I1 Li1 in P63mc, (0001) in-plane biaxial strain of -1.5% / PBE+D3 / effective mass of electrons 0.34 mₑ
wurtzite SiC, uniaxial strain ε = -1.5% along [0001] / WC / effective mass of electrons 0.35 mₑ; vs experiment: unstrained SiC (phase not stated): electron mass 0.6 m_e
O5 S1 Sn2 in C2/m / SCAN / effective mass of electrons 0.63 mₑ
Al2 As6 Ga1 In3 in P3m1, at the lattice parameters of In3GaAl2P6 / PBEsol / effective mass of electrons 0.08 mₑ
Cs2Al2Br3Cl3 in Fmm2 / PBEsol / effective mass of electrons 0.34 mₑ
La2 O6 Sc1 Y1 in P3m1 / AM05 / effective mass of electrons 1.59 mₑ
Pt1 S4 Zr1 in P2/m, (100) in-plane biaxial strain of +1.5% / rev-vdW-DF2 / effective mass of electrons 0.44 mₑ
Au3 Cs1 O2 in P-3m1, at the lattice parameters of CsAg3O2 / PBE (remark: doubtful) / effective mass of electrons 0.99 mₑ
Cd1 O6 W1 Zn2 in Imm2 / PBEsol / effective mass of electrons 0.43 mₑ
B2 Lu1 S6 Sc1 in R-3 / r²SCAN / effective mass of electrons 1.05 mₑ
Se1 Te2 Zn3 in C222 / AM05 / effective mass of electrons 0.09 mₑ
In1 S3 Sc3 Se3 in R3m / PBE+D3(BJ) / effective mass of electrons 0.58 mₑ